monoclinic RaCuS3 (space group P21) | r2SCAN+rVV10 | Ra-6d N(E_F) per eV per Ra atom 0.11 | Cu-3d N(E_F) per eV per Cu atom 0.74 | S-3p N(E_F) per eV per S atom 0.65
ScMgZn17 (space group R3m) | DFT-r2SCAN | Sc-3d N(E_F) per eV per Sc atom 0.80 | Zn-3d N(E_F) per eV per Zn atom 0.006
tetragonal La2MgIr3Sb4 (space group P-4m2) | DFT-r2SCAN | La-5d N(E_F) per eV per La atom 0.39 | La-4f N(E_F) per eV per La atom 0.097 | Ir-5d N(E_F) per eV per Ir atom 0.38 | Sb-5s N(E_F) per eV per Sb atom 0.040 | Sb-5p N(E_F) per eV per Sb atom 0.21
Cs2AgAu (space group Amm2) | DFT-r2SCAN | Ag-4d N(E_F) per eV per Ag atom 0.001 | Au-5d N(E_F) per eV per Au atom 0.002